Within DFT (PBE), SnSi4C5 (I-4) is found to have a cell volume per atom of 11 Å³/atom. Within PET-OMat-S (machine-learned potential), tetragonal PdAgAl4 (P4/mmm, tetragonal) is found to have a frequency of the lowest Γ-point optical mode (negative values denote imaginary frequencies) of 49.66 1/cm. Within GFN1-xTB (tight binding), monoclinic WMo2ReS8 (Cm, monoclinic) (-3% [010] uniaxial strain) (remark: doubtful: it relaxed to a cell whose proportions differ from the given one's by over 8%) is found to have a cell volume per atom of 17 Å³/atom. Li6NbAsO8 (P2) (+2% uniaxial strain along [010]) was studied in RPBE, where its calculated min. direct gap equals 3.469 eV. Ba2CaPb3O9 (P-3m1) was studied in SevenNet-0 (machine-learned potential), where its frequency of the lowest Γ-point optical mode (negative values denote imaginary frequencies) equals -183.0 1/cm. Within CHGNet 0.3.0 (machine-learned potential), tetragonal Sr2TiCoO6 (P4/mmm, tetragonal) (+1.5% [001] uniaxial strain) is found to have a total energy per atom referenced to zero strain of 0.915 meV atom⁻¹ and an axial stress under uniaxial loading (tensile positive) of 1.575 GPa. tetragonal AuIn (P4/mmm, tetragonal) was studied in DFT (PBE), where its ρ_calc equals 12.07 g/cm^3, its mean nearest-neighbour (NN) spacing equals 3.033 angstrom, its a-axis lattice constant equals 3.459 angstrom, its unit cell dimension c equals 3.586 angstrom and its average of the 12 shortest interatomic distances from the Au site equals 3.175 angstrom. hexagonal Ti4ZnGeC2 (P-6m2, hexagonal) (under biaxial strain of +2% in the (10-10) plane) was studied in PET-MAD-S 1.6 (machine-learned potential), where its cell volume per atom equals 14 Å³/atom. rock-salt sodium bromide (ε_biax = -3.6% in the (001) plane, all other strains zero) was studied in DFT (PBEsol) (remark: doubtful), where its total energy per atom referenced to zero strain equals 13.63 meV atom⁻¹. Within GW (G₀W₀@PBE), orthorhombic GeSiO4 (Cmmm, orthorhombic) is found to have a calculated min. direct gap of 5.561 eV. Within PET-OMAD-S (machine-learned potential), tetragonal ZrTaAl2 (P4/mmm, tetragonal) is found to have a compression modulus of 132 GPa. Within DFT (PBEsol), Ba2HfSnTe6 (P-3m1) (at 3 GPa) is found to have a density of states within about 0.2 eV of the Fermi energy of 0.435 states/eV per atom. Within DFT (PBE), monoclinic Sc3In3AlN7 (Cm, monoclinic) (ε_biax = +3% in the (001) plane, all other strains zero) is found to have a calculated min. direct gap of 1.182 eV. Within DFT (LDA), FeCo2 (P-6m2) (remark: doubtful) is found to have a density of states within about 0.2 eV of the Fermi energy of 1.541 states/eV per atom, an electron spin polarization in an energy window around EF of -5.76 % and a max. atomic spin moment ms of 1.459 μB. An isolated sheet of SnBi2Te4 was studied in DFT (r2SCAN), where its ionization energy equals 5.3 eV. monoclinic MgGeZn2O4 (Cm, monoclinic) was studied in DFT (PBE), where its ρ_calc equals 4.736 g/cm^3, its mean nearest-neighbour (NN) spacing equals 1.957 angstrom, its a-axis lattice constant equals 12.13 angstrom, its b-axis lattice constant equals 3.303 angstrom, its unit cell dimension c equals 5.584 angstrom and its angle β between the conventional lattice vectors a and c equals 113.9 deg. rhombohedral ZnNiTi2O6 (R3, rhombohedral) was studied in PET-OMat-S (machine-learned potential), where its cell volume per atom equals 11 Å³/atom. Sn2SSe (Pmn21) (+2% biaxial strain in the (010) plane) was studied in GW (G₀W₀@PBE), where its calculated min. direct gap equals 1.312 eV. Experimentally, AlP (F-43m) has a smallest direct gap of 3.56 eV (300 K). zinc-blende aluminum phosphide was studied in TPSS, where its calculated min. direct gap equals 3.494 eV. orthorhombic Sc2InAlN4 (Pmmm, orthorhombic) (under an applied pressure of 5 GPa) was studied in DFT (LDA), where its harmonic mean of the directional hole effective masses equals 0.415 m₀. Within DFT (PBEsol), trigonal copper iron selenide (P3m1, trigonal) (under biaxial strain of +0.75% in the (0001) plane) is found to have a magnetic moment per atom of 0.9 Bohr magnetons per atom. Within mBJ, monoclinic Ga4SiO8 (C2/m, monoclinic) (under an applied pressure of 1.5 GPa) (remark: doubtful) is found to have a harmonic mean of the directional hole effective masses of 5.385 m₀. monoclinic ZnCr2O2Se2 (Cm, monoclinic) (spin polarization neglected) was studied in DFT (PBEsol), where its energy relative to the FM-initialized state equals 139.0 meV per Cr atom. SiGe (I-4m2) was studied in GFN1-xTB (tight binding), where its cell volume per atom equals 18 Å³/atom.